First-principles data

Compound  System  Method  Remark  Co-N bond length in the transition state (breaking bond) [angstrom]  TS imaginary mode frequency with a frozen slab (absolute value) [1/cm]  net Bader charge of the adsorbate at the transition state [e]  ΔZPE‡ (forward) [eV]
reaction Co(iPr-dad)2* → Co(iPr-dad)* + iPr-dad* on Si-terminated CoSi2(111) precovered with 2.0 N(CH3)2 per nm²  1.49 nm² cell, iPr-dad: 1,4-diisopropyl-1,4-diazabutadiene  rev-vdW-DF2  the barrier may be too high, as the path starts above the reactants' lowest state; DFT didn't follow the whole path  2.02  103  -0.60  0.07